First-principles data

According to r²SCAN, harmonic, orthorhombic La3Cu3Zn (space group Cmcm) has a r2SCAN-calculated lowest optical vibrational frequency at Γ (minus sign for imaginary modes) of 26 1/cm, a frequency of the top phonon branch at Γ at the r2SCAN level, ignoring LO-TO splitting of 185 1/cm, a lowest cell-doubling phonon frequency (r2SCAN, negative if imaginary) of -29 1/cm, a r²SCAN minimum phonon frequency (negative if imaginary, otherwise set to 0) of -29 1/cm and an ω_max (r2SCAN) of 185 1/cm.
At the the study of a defect in HSE06 (with r²SCAN's lattice and size correction) level, a tin dopant on an aluminum site in monoclinic Ca11Al14O32 (space group C2) shows an EC − ED (HSE06) of 1.37 eV, a defect acceptor ionization energy EA − EV calculated with HSE06 of 3.57 eV and a distance of the deepest charge transition level from the closer band edge, calculated with HSE06 of 1.37 eV.
According to DFT (r2SCAN), orthorhombic TbThNi2 (space group Amm2) has a ρ of 10.25 g/cm^3, a decomposition energy ΔEd (compound minus competing phases) of -17 meV per atom and a DOS(EF) of 0.88 per eV per atom.
At the r²SCAN+rVV10 level, a neutral Te vacancy in sulvanite Cu3NbTe4 (space group P-43m) shows a total magnetic moment change ΔM upon vacancy formation of 0.00 μB.
According to DFT (r2SCAN), the (111) surface of Mn15Ni16Pd (space group Fm-3m) has a surface formation energy of 2.31 J/m^2.
At the hybrid DFT (HSE06) level, tetragonal BeCdSi2Sb4 (space group I-4) shows a formation energy from the elements of 0.04 eV/atom.
According to RPA, on RPBE's structures, tetragonal Nb4ZnSi(100) surface (space group P4/mcc) has a CO adsorption energy (RPA) of -2.88 eV.
At the r²SCAN+rVV10 level, B2 ScAl(110) surface shows a work function of 3.80 eV.
According to DFT (r2SCAN), cubic VCr(100) surface (space group Pm-3m) has a surface formation energy of 2.51 J/m^2.
At the DFT (r2SCAN) level, interstitial H in Ni8GeSi7 (space group P-1) shows a H–host binding energy for a single guest atom of -1.04 eV, a lattice volume expansion due to a single hydrogen interstitial of 3.2 Å^3 and a change in total magnetic moment of the cell on adding one H atom of 0.00 μB.
According to DFT (r2SCAN), orthorhombic CaPdSn2 (space group Cmcm) has a bulk modulus B0 of 65 GPa.
At the r²SCAN+rVV10 level, tetragonal Sc4TiCo5(110) surface (space group P4/mmm) shows a work function of 4.20 eV.